Computed values

compound; symmetry; theory; result
CoFe3; P4/nmm; r²SCAN; "closest Co–Co contact distance 2.44 Å; closest Fe–Co contact distance 2.45 Å; closest Fe–Fe contact distance 2.47 Å"
CaLa3S4; Cmmm; r²SCAN; "closest Ca–S contact distance 2.86 Å; closest La–S contact distance 2.92 Å"
MgMnBr4; P2/m; r²SCAN+U+rVV10; "closest Mg–Br contact distance 2.67 Å; closest Mn–Br contact distance 2.69 Å"
C12H19BiCl2N2; P-1; r²SCAN+rVV10; "closest H–C contact distance 1.09 Å; closest C–C contact distance 1.39 Å; closest N–C contact distance 1.47 Å; closest C–Bi contact distance 2.24 Å; closest H–Cl contact distance 2.63 Å"